Calculated properties

| Crystal | Space group | System | Functional | Remark | Result |
|---|---|---|---|---|---|
| zinc-blende ZnS | F-43m | vacancy of Zn next to a vacancy of Zn, charge -2, atom: S with 3 Zn at 2.25 to 2.28 Å, 2.2 Å from the defect | PBEsol ΔSCF on r2SCAN geometries | such values missed their lab check, which had only other elements | change in sulfur 2p binding energy from its perfect-crystal value -1.58 eV |
| monolayer MoS$_2$ capped with amorphous HfO$_2$ | - | S atom (bonded to 3 Mo at 2.35 to 2.37 Å; 3.1 Å from the defect's centre; 1.5 Å into the monolayer MoS2 from the other interface) at an S vacancy (charge -1; spin moment 1 μB; 1.5 Å into the monolayer MoS2 from the interface) in a stack | r2SCAN ΔSCF on HSE06+D3(BJ) geometries | atoms' shifts narrowly missed their lab check; one small model of the interface; the mean of any spin-split line | ΔBE S 2p vs. the mean reference line in pristine monolayer MoS$_2$ -0.54 eV |